Simulation summary

Ag5Zn3 intermetallic (Amm2, No. 38) by PET-OMat-S (machine-learned potential) => formation energy -0.05 eV per atom
Nb6Re7 intermetallic (R-3m, No. 166) by PET-OMat-S (machine-learned potential) => formation energy -0.15 eV per atom